First-principles data

With HISS, we obtain for a neutral Pd interstitial in Pd5ZnP in P4/mmm (28-atom cell) a density of states within about 0.4 eV of the Fermi level of 0.258 states/eV per atom.